With DFT-PBEsol, we obtain for Cs1 F4 N4 Rb1 Re2 in C2 (remark: doubtful: the cell and its end members may not have kept one structure) a ΔH$_{mix}$ relative to CsReN$_{2}$F$_{2}$ (C2/c) and RbReN$_{2}$F$_{2}$ (C2/c) of 2.109 meV/atom.